{"formula": "m-ZrO2", "case": "Ga_{Zr} center, net spin moment: 1 μB for charge 0, 0 μB for charge -1", "xc": "HSE06", "remark": "the same atoms are lower as another defect", "ΔQ (0/-1) [amu^½ Å]": 3.19, "peak atomic displacement for the 0/-1 charge-state pair [angstrom]": 0.27}
{"formula": "anatase TiO2", "sg": "I41/amd", "case": "N on O's site, net spin 1 μB at charge +6 and 0 μB at charge +5, in a metastable form at charge +6", "xc": "r2SCAN", "remark": "it has rearranged away from the named sites; one charge is never the lowest (negative U); an unsure charge correction; one charge would lose its carrier to a band", "ΔQ (+6/+5) [amu^½ Å]": 1.90, "peak atomic displacement for the +6/+5 charge-state pair [angstrom]": 0.15}
{"formula": "O_i near the interfaces of the HfO2/SiO2/Si(001) stack", "case": "0.8 Å from interface 1 into the Si, upper Si(001)–SiO2 interface, q = 0: bonded to 2 Si, q = -2: bonded to 2 Si", "xc": "HSE06", "remark": "one site in one model; the defect moves or rebonds away from this site; not converged with the cell's size; its depth differs with its charge; this method missed its lab check; includes rebonding", "ΔQ (0/-2) [amu^½ Å]": 22.8}
{"formula": "zinc-blende InP", "sg": "No. 216", "case": "Mo_{In} center, net spin moment: 2 μB for charge +1, 1 μB for charge 0", "xc": "r2SCAN", "ΔQ (+1/0) [amu^½ Å]": 1.33, "peak atomic displacement for the +1/0 charge-state pair [angstrom]": 0.04}
{"formula": "alpha-Al2O3", "sg": "No. 167", "case": "Hg_{Al} center, net spin moment: 1 μB for charge 0, 0 μB for charge -1", "xc": "DD-r²SCAN", "ΔQ (0/-1) [amu^½ Å]": 4.21, "peak atomic displacement for the 0/-1 charge-state pair [angstrom]": 0.27}
{"formula": "4H-SiC", "sg": "P63mc", "case": "O on C's site next to Sc on Si's site, on the hexagonal site of C and the quasi-cubic site of Si, net spin 1 μB at charge 0 and 0 μB at charge -1", "xc": "r2SCAN", "ΔQ (0/-1) [amu^½ Å]": 1.54, "peak atomic displacement for the 0/-1 charge-state pair [angstrom]": 0.24}
{"formula": "MgO", "sg": "No. 225", "case": "H_{i} center, net spin moment: 1 μB for charge 0, 0 μB for charge -1", "xc": "r2SCAN", "remark": "one charge is never the lowest (negative U)", "ΔQ (0/-1) [amu^½ Å]": 1.75, "peak atomic displacement for the 0/-1 charge-state pair [angstrom]": 0.16}
{"formula": "wurtzite BeO", "case": "B_{Be} center, net spin moment: 1 μB for charge 0, 0 μB for charge -1", "xc": "HSE06", "remark": "one charge is never the lowest (negative U)", "ΔQ (0/-1) [amu^½ Å]": 1.56, "peak atomic displacement for the 0/-1 charge-state pair [angstrom]": 0.26}